{"compound": "BaTiNiAs2", "space_group": "I-4m2", "method": "r2SCAN shifted to the HSE06 gap", "index of refraction at 589 nm for light polarized perpendicular to the c-axis": 3.64, "refractive index at 589 nm for light polarized along c": 3.54}
{"compound": "monoclinic lead iridium sulfide PbIr4S8", "space_group": "C2", "method": "DFT (r2SCAN)", "average Pb Bader charge [e]": 1.01, "average Ir Bader charge [e]": 0.61, "average S Bader charge [e]": -0.43}
{"compound": "Ba2CoRhO6", "space_group": "I4/mmm", "method": "r2SCAN+U", "unscreened intraband plasma energy [eV]": 1.93, "lowest unscreened intraband plasma energy over electric-field directions [eV]": 1.66, "total solar absorptance of an opaque surface [%]": 70, "visible transmittance T_vis at a film thickness of 10 nm [%]": 59, "hyperbolic window width [eV]": 0.00, "absorptive part ε_2 of the interband dielectric function averaged from 800 to 2500 nm": 4.8}
{"compound": "trigonal SrVAsO6", "space_group": "P-31c", "method": "DFT (r2SCAN)", "conduction-band effective mass parallel to the ab plane [m0]": 0.95}